Relaxed structures from a DFT study of these cases:
- a Ga vacancy with added H near the interface of Al2SiO5 on GaN(0001)
- a Ga vacancy near the interface of Al2SiO5 on GaN(0001)

They can include metastable forms and reference structures, such as a clean host or a free molecule. Learned potentials proposed many of the starting structures, and made any amorphous part.

A periodic cell (Al30Ga74H5N75O76Si15, charge +5, net moment 1 μB), relaxed in r2SCAN:
275
Lattice="11.4785 0 0 -0.4415 11.47 0 0.5053 -0.5656 23.5528" pbc="T T T"
N 4.992 6.283 0.018
N 3.615 0.927 0.054
N 0.496 1.669 0.096
N 2.721 3.967 0.106
N 8.108 5.543 0.092
N 10.304 7.845 0.07
N 7.265 8.618 0.055
N 1.007 10.133 0.067
N 9.408 10.873 0.097
Ga 8.481 0.702 0.521
Ga 5.41 1.495 0.496
Ga 3.639 7.54 0.511
Ga 7.598 3.74 0.585
Ga 4.536 4.504 0.555
Ga 1.431 5.303 0.614
Ga 9.908 6.013 0.604
Ga 6.734 6.837 0.597
Ga 5.868 9.829 0.563
Ga 2.829 10.554 0.59
Ga 2.27 2.193 0.693
Ga 10.738 3.01 0.69
Ga 0.599 8.334 0.664
Ga 8.968 9.079 0.726
Ga -0.307 11.38 0.735
N 8.499 0.677 2.509
N 5.422 1.45 2.524
N 3.621 7.576 2.531
N 5.869 9.881 2.549
N 2.316 2.189 2.633
N 10.728 2.986 2.637
N 7.623 3.742 2.583
N 4.534 4.484 2.583
N 1.44 5.299 2.591
N 9.86 6.045 2.582
N 6.764 6.824 2.574
N 0.582 8.334 2.614
N 2.776 10.618 2.575
N 8.976 9.1 2.661
N -0.322 11.379 2.668
Ga 4.972 6.312 3.042
Ga 5.857 3.225 3.14
Ga 8.086 5.551 3.15
Ga 6.748 0.179 3.165
Ga 3.655 0.917 3.19
Ga 8.956 2.447 3.165
Ga 2.746 3.994 3.155
Ga 11.164 4.776 3.229
Ga 1.899 7.064 3.22
Ga 10.303 7.82 3.241
Ga 7.188 8.606 3.188
Ga 4.099 9.347 3.157
Ga 1.025 10.111 3.246
Ga 9.38 10.891 3.242
Ga 0.558 1.694 3.264
N 4.975 6.328 5.018
N 6.756 0.175 5.148
N 8.979 2.44 5.14
N 8.081 5.565 5.143
N 3.637 0.916 5.175
N 0.576 1.692 5.23
N 2.736 3.995 5.163
N 11.155 4.772 5.199
N 1.906 7.06 5.208
N 10.306 7.836 5.216
N 7.183 8.595 5.187
N 4.101 9.353 5.171
N 1.011 10.111 5.218
N 9.386 10.885 5.21
N 5.855 3.254 5.328
Ga 4.471 4.609 5.562
Ga 6.703 6.804 5.646
Ga 5.392 1.37 5.737
Ga 7.744 3.77 5.675
Ga 3.687 7.561 5.69
Ga 11.599 -0.095 5.84
Ga 8.51 0.68 5.815
Ga 2.339 2.209 5.817
Ga 10.735 2.976 5.797
Ga 1.434 5.284 5.807
Ga 9.844 6.061 5.797
Ga 0.593 8.336 5.85
Ga 8.956 9.094 5.809
Ga 5.859 9.87 5.787
Ga 2.768 10.6 5.831
Ga 5.877 3.358 7.589
N 5.388 1.514 7.745
N 7.695 3.758 7.687
N 4.597 4.924 7.681
N 6.348 6.689 7.701
N 3.965 7.284 7.74
N 11.592 -0.104 7.821
N 8.5 0.685 7.788
N 2.381 2.256 7.809
N 10.727 2.985 7.762
N 1.437 5.287 7.779
N 9.765 6.053 7.763
N 0.664 8.303 7.836
N 8.912 9.045 7.788
N 5.847 9.908 7.764
N 2.802 10.551 7.824
N 4.986 6.299 7.948
Ga 7.986 5.528 8.338
Ga 6.73 0.233 8.417
Ga 3.655 0.912 8.43
Ga 0.554 1.705 8.411
Ga 8.981 2.457 8.385
Ga 2.763 4.076 8.434
Ga 11.133 4.77 8.387
Ga 10.305 7.812 8.401
Ga 7.107 8.6 8.388
Ga 1.989 6.997 8.466
Ga 4.163 9.283 8.458
Ga 1.005 10.117 8.494
Ga 9.362 10.855 8.45
H 5.465 3.248 9.568
N 11.173 4.784 10.348
N 8.01 5.545 10.268
N 10.306 7.804 10.348
N 7.116 8.544 10.312
N 6.694 0.204 10.385
N 3.613 0.894 10.402
N 0.503 1.705 10.373
N 8.954 2.496 10.351
N 2.769 4.032 10.382
N 2.003 7.061 10.419
N 4.095 9.271 10.391
N 9.301 10.859 10.436
N 5.742 3.26 10.541
N 0.934 10.152 10.499
Ga 7.598 3.754 10.825
O 4.947 6.271 10.841
Ga 2.277 2.21 10.912
Ga 9.812 6.039 10.893
Ga 8.458 0.725 11.004
Ga 5.337 1.387 11.047
Ga 10.715 3.021 11.017
Ga 1.442 5.308 11.023
Ga 6.755 6.803 10.985
Ga 0.588 8.308 10.987
Ga 8.912 9.026 11.03
Ga 5.844 9.863 10.988
Ga 11.474 -0.042 11.101
Ga 2.752 10.561 11.083
Ga 4.429 4.509 11.232
Ga 3.657 7.625 11.302
H 8.857 8.668 12.513
O 7.438 3.775 12.682
O 9.695 5.611 12.73
O 2.186 2.124 12.762
O 6.935 6.542 12.833
O 0.905 8.002 12.784
O 5.824 9.806 12.799
O 3.084 10.135 12.809
O 11.001 0.508 12.923
O 8.24 1.115 12.852
O 5.347 1.717 12.896
O 11.089 3.229 12.907
O 1.29 5.462 12.926
O 4.073 4.162 12.992
O 3.852 7.24 13.219
Al 8.05 5.258 13.425
Al 6.984 2.224 13.452
Al 11.174 4.909 13.502
Al 0.589 1.847 13.576
Al 3.737 2.044 13.718
Al 9.475 0.399 13.972
Al 2.21 6.679 13.96
Al 5.657 7.095 13.984
O 8.168 10.29 14.035
Si 0.33 8.657 14.17
Si 6.525 9.985 14.21
O 0.922 10.151 14.214
Si 2.563 10.534 14.285
O 10.252 8.405 14.433
O 3.234 0.626 14.538
Si 4.208 4.643 14.544
O 6.762 8.386 14.729
O 5.485 5.564 14.81
Al 8.684 8.857 14.974
O 7.105 2.497 15.097
O 8.444 4.987 15.059
O 1.102 7.538 15.139
O 3.998 3.123 15.165
O 11.096 5.292 15.243
O 2.939 5.484 15.183
O 0.746 1.834 15.254
O 5.929 10.971 15.293
O 9.618 0.906 15.573
O 3.173 9.824 15.6
Si 9.671 4.896 16.045
O 8.79 9.399 16.543
Al 1.089 0.805 16.562
Si 6.645 2.539 16.596
Al 11.545 6.813 16.563
O 10.042 3.448 16.723
O 0.701 10.56 16.748
O 5.281 1.647 16.839
Al 3.567 2.454 16.896
Al 6.157 -0.056 16.966
O 1.886 3.517 17.021
O 9.723 6.224 17.015
Al 2.826 5.105 17.094
O 2.744 0.911 17.232
Al 9.466 1.489 17.178
Al 2.818 10.572 17.171
O 6.753 3.942 17.306
O 7.572 1.391 17.469
Al 0.243 3.271 17.529
O 1.48 6.216 17.454
O 11.227 8.202 17.549
O 3.909 6.638 17.707
O 11.358 1.455 17.846
O 4.105 3.952 17.774
O 6.753 6.85 17.807
O 6.704 10.137 17.943
Si 0.476 9.527 17.979
Si 8.312 9.748 18.011
O 4.379 10.802 18.02
O 2.113 9.155 18.178
Al 8.465 6.745 18.347
O 9.419 -0.194 18.382
Al 2.426 7.411 18.461
Si 5.335 6.925 18.553
Al 5.645 4.131 18.65
O 8.579 8.441 18.917
O 9.181 2.503 19.045
O 11.311 4.13 18.98
Al 5.423 10.029 19.238
O 11.385 10.345 19.214
Al 10.862 0.271 19.282
O 8.812 5.248 19.268
O 4.922 8.313 19.304
Al 7.581 1.73 19.43
Si 9.789 4.021 19.525
O 5.405 5.619 19.586
O 6.25 2.836 19.664
O 7.047 0.154 20.055
O 2.092 6.983 20.054
O 10.726 0.953 20.951
O 10.18 3.704 21.145
O 5.345 10.021 21.091
O 7.821 2.104 21.292
O 1.467 2.572 21.319
O 2.349 4.736 21.314
O 9.391 7.272 21.319
O 8.042 9.863 21.34
O 1.793 -0.362 21.355
O 4.673 2.668 21.445
O 6.365 7.516 21.363
O 2.934 9.024 21.4
Si 6.309 2.976 21.508
O 6.743 4.521 21.53
Al 5.689 5.892 21.516
O 0.29 6.012 21.465
Si 2.433 6.366 21.493
O 4.069 6.679 21.542
Al 4.615 8.436 21.546
O 0.232 8.656 21.461
Si 6.751 10.794 21.498
Al 0.492 4.223 21.557
Al 9.529 2.126 21.697
Al 7.952 8.146 21.694
Al 0.889 1.004 21.789
Al 3.093 3.223 21.794
Si 1.527 9.589 21.833
Si 10.886 7.309 21.852
H 4.068 0.359 22.584
H 8.559 4.977 22.622
H 9.926 10.229 22.63
N 7.201 -0.338 23.274
N 6.372 2.684 23.427
N 2.321 6.523 23.383
N 9.499 1.932 23.539
N 11.702 4.16 23.506
N 4.65 8.745 23.515

A periodic cell (Al30Ga74H5N75O76Si15, charge +5, net moment 1 μB), relaxed in r2SCAN:
275
Lattice="11.4785 0 0 -0.4415 11.47 0 0.5053 -0.5656 23.5528" pbc="T T T"
N 3.6 0.928 0.046
N 4.984 6.283 -0.002
N 0.489 1.671 0.098
N 2.712 3.965 0.093
N 8.091 5.548 0.08
N 10.287 7.845 0.069
N 7.245 8.62 0.062
N 0.994 10.135 0.061
N 9.388 10.878 0.101
Ga 8.46 0.708 0.535
Ga 5.395 1.495 0.496
Ga 4.528 4.503 0.549
Ga 3.632 7.533 0.525
Ga 7.584 3.744 0.579
Ga 1.424 5.299 0.614
Ga 9.887 6.011 0.606
Ga 6.719 6.835 0.609
Ga 5.852 9.836 0.574
Ga 2.815 10.561 0.598
Ga 2.264 2.198 0.702
Ga 10.721 3.008 0.695
Ga 0.586 8.333 0.658
Ga 8.951 9.083 0.728
Ga -0.322 11.384 0.736
N 8.474 0.696 2.521
N 5.405 1.459 2.5
N 4.523 4.496 2.544
N 3.615 7.581 2.537
N 2.308 2.202 2.641
N 10.704 2.992 2.638
N 7.605 3.755 2.551
N 1.431 5.304 2.589
N 9.832 6.051 2.581
N 6.744 6.829 2.583
N 0.566 8.345 2.61
N 5.853 9.898 2.556
N 2.765 10.634 2.578
N 8.954 9.114 2.66
N -0.338 11.393 2.665
Ga 4.956 6.301 3.066
Ga 6.718 0.204 3.185
Ga 3.656 0.936 3.207
Ga 8.921 2.479 3.184
Ga 5.841 3.237 3.157
Ga 2.759 4.009 3.167
Ga 11.146 4.785 3.216
Ga 8.057 5.542 3.168
Ga 1.886 7.073 3.211
Ga 10.279 7.828 3.228
Ga 7.164 8.615 3.19
Ga 4.086 9.357 3.161
Ga 1.013 10.13 3.237
Ga 9.359 10.911 3.235
Ga 0.545 1.713 3.262
N 4.955 6.318 5.043
N 6.718 0.215 5.175
N 3.644 0.945 5.201
N 0.556 1.728 5.227
N 8.927 2.492 5.164
N 5.835 3.264 5.161
N 2.76 4.019 5.173
N 11.136 4.793 5.179
N 8.038 5.555 5.166
N 1.887 7.081 5.2
N 10.271 7.849 5.199
N 7.151 8.617 5.19
N 4.087 9.366 5.175
N 1.003 10.146 5.208
N 9.367 10.915 5.2
Ga 4.524 4.577 5.656
Ga 6.681 6.819 5.654
Ga 3.678 7.569 5.679
Ga 11.583 -0.06 5.817
Ga 8.488 0.718 5.8
Ga 5.395 1.491 5.795
Ga 2.329 2.239 5.809
Ga 10.696 3.006 5.783
Ga 7.607 3.764 5.764
Ga 1.425 5.286 5.763
Ga 9.807 6.062 5.774
Ga 0.562 8.366 5.797
Ga 8.927 9.122 5.782
Ga 5.836 9.905 5.794
Ga 2.769 10.627 5.827
N 4.6 4.958 7.729
N 1.41 5.295 7.728
N 9.737 6.071 7.743
N 6.321 6.734 7.73
N 11.58 -0.057 7.8
N 8.493 0.729 7.777
N 5.375 1.582 7.784
N 2.369 2.295 7.812
N 10.706 3.024 7.753
N 7.597 3.778 7.751
N 3.933 7.328 7.752
N 0.617 8.355 7.772
N 8.883 9.089 7.758
N 5.831 9.933 7.793
N 2.804 10.564 7.843
N 4.956 6.332 7.989
Ga 7.961 5.56 8.345
Ga 1.925 7.026 8.315
Ga 10.265 7.844 8.328
Ga 6.719 0.282 8.371
Ga 3.647 0.946 8.409
Ga 0.543 1.754 8.39
Ga 8.958 2.513 8.367
Ga 5.825 3.395 8.373
Ga 2.761 4.129 8.415
Ga 11.117 4.806 8.365
Ga 7.1 8.614 8.383
Ga 0.987 10.159 8.435
Ga 9.349 10.897 8.414
Ga 4.157 9.276 8.485
N 8.972 2.573 10.344
N 5.76 3.402 10.321
N 11.192 4.85 10.338
N 8.008 5.626 10.294
N 1.873 7.101 10.253
N 10.281 7.855 10.253
N 7.152 8.602 10.332
N 6.728 0.324 10.363
N 3.615 0.968 10.408
N 0.514 1.774 10.361
N 2.795 4.122 10.373
N 9.314 10.919 10.402
H 2.835 7.332 10.501
N 4.15 9.383 10.455
N 0.94 10.226 10.457
Ga 7.583 3.817 10.803
Ga 5.359 1.578 10.913
Ga 2.286 2.306 10.89
Ga 9.825 6.106 10.868
Ga 0.534 8.393 10.881
Ga 5.956 10.001 10.869
Ga 8.503 0.808 10.969
Ga 10.727 3.093 10.997
Ga 1.464 5.366 11.003
Ga 8.956 9.08 10.996
Ga 2.743 10.64 10.995
Ga 11.478 0.027 11.065
O 4.924 6.479 11.076
Ga 6.744 6.862 11.059
Ga 4.494 4.646 11.175
Ga 4.16 8.44 12.173
H 9.016 8.762 12.491
O 0.59 7.975 12.633
O 2.193 2.178 12.741
O 7.488 3.771 12.665
O 9.771 5.649 12.712
O 8.246 1.093 12.836
O 5.371 1.747 12.802
O 5.749 9.572 12.78
O 2.981 9.807 12.761
O 11.002 0.527 12.908
O 11.134 3.282 12.896
O 1.402 5.517 12.934
O 7.022 6.53 12.934
O 4.147 4.221 12.963
Al 6.999 2.228 13.405
Al 8.159 5.227 13.397
Al 0.596 1.873 13.547
Al 11.253 4.964 13.476
Al 3.752 1.948 13.628
O 4.029 7.281 13.629
Al 9.469 0.375 13.953
O 8.115 10.242 14.003
Al 2.364 6.532 14.114
Si 0.258 8.538 14.089
Al 5.819 6.907 14.213
Si 6.497 9.882 14.221
O 0.871 10.033 14.179
O 3.27 0.439 14.255
Si 2.49 10.369 14.264
Si 4.292 4.498 14.549
O 10.227 8.265 14.552
O 6.799 8.333 14.825
O 5.589 5.35 14.93
O 8.508 4.898 15.029
O 1.143 7.47 15.034
Al 8.689 8.847 15.018
O 7.095 2.427 15.064
O 4.004 2.97 15.101
O 0.816 1.784 15.214
O 3.032 5.33 15.246
O 11.146 5.274 15.236
O 5.856 10.887 15.251
O 9.646 0.867 15.56
O 3.143 9.737 15.58
Si 9.719 4.842 16.033
Al 1.091 0.773 16.544
Al 11.555 6.768 16.513
O 8.825 9.508 16.534
Si 6.68 2.494 16.577
O 10.105 3.401 16.709
O 0.715 10.528 16.726
O 5.312 1.603 16.832
Al 6.163 -0.097 16.943
Al 3.603 2.403 16.878
O 9.734 6.172 16.999
O 2.783 0.851 17.124
O 1.92 3.455 17.069
Al 2.862 5.047 17.128
Al 2.818 10.515 17.149
Al 9.49 1.454 17.175
O 6.811 3.892 17.291
O 7.601 1.344 17.437
O 1.504 6.182 17.403
O 11.241 8.162 17.483
Al 0.272 3.235 17.57
O 4.168 3.904 17.727
O 3.917 6.595 17.703
O 11.388 1.414 17.847
O 6.761 6.814 17.765
Si 0.473 9.484 17.945
O 6.711 10.116 17.924
Si 8.323 9.753 18.014
O 4.379 10.754 17.985
O 2.111 9.113 18.156
Al 8.475 6.709 18.328
O 9.414 -0.194 18.422
Al 2.428 7.372 18.447
Si 5.351 6.899 18.539
Al 5.696 4.107 18.631
O 8.597 8.414 18.861
O 9.186 2.484 19.021
O 11.314 4.115 18.992
Al 5.426 10.012 19.231
O 11.372 10.29 19.181
Al 10.879 0.234 19.301
O 8.812 5.225 19.26
O 4.941 8.295 19.258
Al 7.592 1.694 19.424
Si 9.786 3.997 19.527
O 6.263 2.804 19.645
O 5.427 5.594 19.563
O 7.013 0.124 20.032
O 2.071 6.952 20.034
O 10.729 0.934 20.953
O 10.168 3.681 21.142
O 5.322 10 21.084
O 1.776 -0.375 21.335
O 7.82 2.067 21.276
O 1.46 2.566 21.31
O 2.33 4.733 21.312
O 9.371 7.276 21.313
O 8.017 9.848 21.316
O 4.663 2.675 21.412
O 6.351 7.508 21.357
O 2.912 8.992 21.393
Si 6.304 2.96 21.501
O 6.744 4.505 21.506
Al 5.687 5.878 21.521
O 0.258 6.003 21.458
Si 2.428 6.363 21.486
O 4.063 6.666 21.512
O 0.216 8.648 21.457
Si 6.727 10.78 21.494
Al 0.479 4.219 21.566
Al 4.6 8.425 21.572
Al 9.524 2.103 21.702
Al 7.931 8.138 21.712
Al 0.892 0.999 21.797
Al 3.085 3.221 21.788
Si 1.511 9.578 21.831
Si 10.865 7.303 21.852
H 4.047 0.361 22.578
H 8.541 4.99 22.61
H 9.904 10.239 22.633
N 7.184 -0.344 23.263
N 6.361 2.678 23.4
N 2.314 6.523 23.374
N 9.486 1.928 23.537
N 11.688 4.159 23.509
N 4.633 8.742 23.522

A periodic cell (Al30Ga74H5N75O76Si15, charge +5, net moment 1 μB), relaxed in r2SCAN:
275
Lattice="11.4785 0 0 -0.4415 11.47 0 0.5053 -0.5656 23.5528" pbc="T T T"
N 7.296 8.595 0.015
N 3.632 0.926 0.057
N 0.51 1.672 0.098
N 2.738 3.957 0.109
N 8.127 5.537 0.066
N 10.346 7.836 0.065
N 1.046 10.13 0.064
N 9.435 10.872 0.089
N 5.002 6.269 0.374
Ga 8.514 0.713 0.526
Ga 5.434 1.467 0.505
Ga 7.612 3.732 0.589
Ga 4.526 4.419 0.646
Ga 1.466 5.297 0.65
Ga 9.928 6.006 0.629
Ga 6.819 6.845 0.643
Ga 3.619 7.583 0.572
Ga 5.932 9.839 0.579
Ga 2.85 10.58 0.63
Ga 2.284 2.183 0.716
Ga 10.748 3.008 0.702
Ga 0.63 8.334 0.685
Ga 8.999 9.079 0.712
Ga -0.282 11.379 0.736
N 8.52 0.69 2.509
N 5.441 1.431 2.496
N 5.906 9.881 2.542
N 2.328 2.181 2.645
N 10.734 2.988 2.642
N 7.636 3.744 2.555
N 4.538 4.449 2.599
N 1.466 5.297 2.612
N 9.867 6.038 2.595
N 6.788 6.813 2.607
N 3.654 7.573 2.569
N 0.608 8.326 2.626
N 9.001 9.097 2.641
N 2.798 10.616 2.589
N -0.302 11.371 2.661
Ga 4.988 6.259 3.104
Ga 6.766 0.189 3.181
Ga 3.687 0.923 3.215
Ga 8.953 2.467 3.199
Ga 5.88 3.199 3.188
Ga 2.765 3.979 3.219
Ga 11.184 4.774 3.248
Ga 8.096 5.519 3.202
Ga 7.216 8.61 3.199
Ga 4.138 9.357 3.174
Ga 9.395 10.896 3.237
Ga 0.565 1.691 3.271
Ga 1.924 7.059 3.259
Ga 10.319 7.817 3.251
Ga 1.044 10.111 3.26
N 4.98 6.23 5.064
N 6.764 0.188 5.155
N 3.664 0.918 5.19
N 0.558 1.688 5.224
N 8.953 2.475 5.171
N 5.867 3.204 5.153
N 2.751 3.973 5.183
N 11.176 4.78 5.21
N 8.066 5.539 5.194
N 1.95 7.065 5.243
N 10.319 7.829 5.22
N 7.201 8.611 5.167
N 4.135 9.36 5.157
N 1.025 10.107 5.222
N 9.393 10.889 5.199
Ga 6.697 6.823 5.634
Ga 4.528 4.473 5.725
Ga 3.761 7.555 5.681
Ga 0.125 -0.098 5.837
Ga 8.518 0.697 5.812
Ga 5.425 1.432 5.797
Ga 2.329 2.187 5.816
Ga 10.721 2.985 5.8
Ga 7.617 3.737 5.777
Ga 1.471 5.274 5.819
Ga 9.84 6.048 5.804
Ga 8.971 9.1 5.8
Ga 5.885 9.889 5.788
Ga 2.792 10.603 5.82
Ga 0.613 8.33 5.856
N 6.403 6.903 7.636
N 4.461 4.36 7.694
N 4.128 7.473 7.677
N 11.588 -0.119 7.812
N 8.516 0.705 7.788
N 5.396 1.421 7.768
N 2.3 2.161 7.798
N 10.719 2.999 7.765
N 7.581 3.763 7.755
N 1.472 5.297 7.793
N 9.778 6.058 7.769
N 0.661 8.306 7.841
N 8.965 9.081 7.782
N 5.877 9.905 7.773
N 2.777 10.557 7.813
H 4.682 5.262 8.1
N 5.234 7.044 8.272
Ga 6.752 0.22 8.411
Ga 3.639 0.902 8.418
Ga 0.518 1.68 8.408
Ga 8.962 2.496 8.383
Ga 5.824 3.194 8.369
Ga 2.716 3.945 8.409
Ga 11.149 4.778 8.387
Ga 8.01 5.534 8.353
Ga 10.313 7.816 8.41
Ga 1.951 7.015 8.504
Ga 7.215 8.729 8.451
Ga 4.161 9.431 8.501
Ga 0.995 10.119 8.5
Ga 9.38 10.888 8.452
N 5.782 3.252 10.318
N 11.171 4.789 10.345
N 8.007 5.561 10.275
N 6.709 0.202 10.379
N 3.61 0.89 10.397
N 0.482 1.694 10.372
N 8.951 2.51 10.353
N 2.737 3.997 10.367
N 2.006 7.064 10.436
N 10.311 7.809 10.354
N 7.139 8.573 10.359
N 4.107 9.287 10.412
N 9.302 10.864 10.431
N 0.936 10.152 10.504
Ga 7.568 3.756 10.814
Ga 5.357 1.448 10.949
Ga 2.259 2.191 10.903
Ga 9.811 6.043 10.89
O 4.943 6.231 10.913
Ga 8.463 0.738 10.994
Ga 10.706 3.023 11.004
Ga 1.453 5.285 11.009
Ga 6.736 6.809 10.97
Ga 0.588 8.315 11.007
Ga 5.85 9.892 11.027
Ga 11.468 -0.046 11.103
Ga 4.465 4.422 11.109
Ga 8.936 9.041 11.063
Ga 2.755 10.574 11.093
Ga 3.673 7.612 11.289
H 8.965 8.733 12.554
O 7.422 3.788 12.677
O 9.689 5.616 12.728
O 8.242 1.112 12.848
O 5.353 1.719 12.826
O 2.162 2.082 12.754
O 6.943 6.578 12.828
O 0.867 8.01 12.816
O 5.774 9.868 12.837
O 3.034 10.092 12.81
O 10.98 0.486 12.926
O 11.079 3.22 12.901
O 4.071 4.111 12.906
O 1.267 5.473 12.9
O 3.826 7.259 13.215
Al 6.974 2.225 13.41
Al 8.035 5.276 13.402
Al 11.165 4.901 13.479
Al 0.565 1.829 13.56
Al 3.746 2.027 13.65
Al 2.169 6.707 13.921
Al 9.453 0.378 13.971
Al 5.624 7.087 13.953
O 8.124 10.279 14.067
Si 0.299 8.675 14.204
Si 6.48 9.987 14.25
O 0.895 10.171 14.241
Si 2.547 10.53 14.278
Si 4.173 4.622 14.446
O 3.278 0.616 14.516
O 10.228 8.429 14.516
O 6.704 8.378 14.733
O 5.442 5.543 14.753
O 8.405 5.009 15.043
Al 8.63 8.847 15.005
O 7.1 2.438 15.07
O 3.987 3.11 15.105
O 2.889 5.448 15.09
O 0.697 1.787 15.241
O 11.083 5.268 15.226
O 1.079 7.544 15.155
O 5.912 10.938 15.38
O 9.598 0.84 15.589
O 3.136 9.805 15.595
Si 9.646 4.882 16.004
Al 1.027 0.761 16.55
Si 6.631 2.521 16.559
Al 11.528 6.811 16.57
O 8.65 9.335 16.597
O 9.98 3.412 16.653
O 5.255 1.652 16.842
Al 3.505 2.431 16.802
O 0.675 10.52 16.781
O 1.831 3.501 16.9
Al 6.123 -0.026 17.025
Al 2.762 5.077 16.964
O 9.718 6.206 16.99
Al 2.751 10.558 17.146
O 2.696 0.895 17.188
Al 9.431 1.459 17.174
O 6.702 3.941 17.244
Al 11.673 3.254 17.421
O 1.48 6.214 17.438
O 7.551 1.427 17.503
O 3.91 6.61 17.462
O 6.803 6.892 17.603
O 11.181 8.175 17.597
O 4.014 3.925 17.711
O 11.326 1.449 17.833
Si 0.452 9.492 18.021
O 4.312 10.789 18.013
Si 8.267 9.751 18.073
O 6.668 10.217 18.093
Si 5.341 6.919 18.236
O 2.095 9.122 18.181
Al 8.479 6.764 18.281
O 9.425 -0.212 18.37
Al 2.494 7.385 18.405
Al 5.55 4.067 18.536
O 11.289 4.204 18.825
O 9.198 2.567 19.046
O 8.519 8.425 18.971
O 4.849 8.206 19.092
Al 5.28 9.876 19.16
O 11.371 10.341 19.243
Al 10.848 0.275 19.289
O 8.79 5.291 19.273
O 5.415 5.645 19.326
Al 7.591 1.918 19.5
Si 9.825 4.086 19.485
O 6.183 2.938 19.69
O 2.265 6.946 20.017
O 7.335 0.398 20.303
O 10.724 1 20.94
Al 5.643 6.036 21.033
O 5.453 10.016 20.957
O 10.293 3.774 21.091
O 1.488 2.58 21.33
O 7.858 2.56 21.301
O 2.452 4.716 21.322
O 9.479 7.227 21.311
O 6.408 7.564 21.263
O 1.793 -0.35 21.358
O 0.315 8.64 21.443
O 3.003 9.092 21.374
O 8.125 9.833 21.351
O 4.657 2.454 21.473
O 0.458 6.044 21.473
Si 2.458 6.348 21.496
Si 6.855 10.793 21.491
Si 6.218 3.019 21.584
Al 0.568 4.223 21.597
O 4.133 6.709 21.615
Al 8.028 8.119 21.646
Al 9.546 2.224 21.672
O 6.26 4.634 21.723
Al 4.647 8.507 21.66
Al 0.884 1.015 21.793
Al 3.135 3.173 21.808
Si 1.576 9.61 21.836
Si 10.968 7.305 21.859
H 4.082 0.378 22.589
H 8.617 5.003 22.597
H 9.938 10.241 22.621
N 7.236 -0.364 23.268
N 6.371 2.674 23.444
N 2.362 6.525 23.397
N 9.515 1.941 23.507
N 11.732 4.168 23.519
N 4.691 8.768 23.547
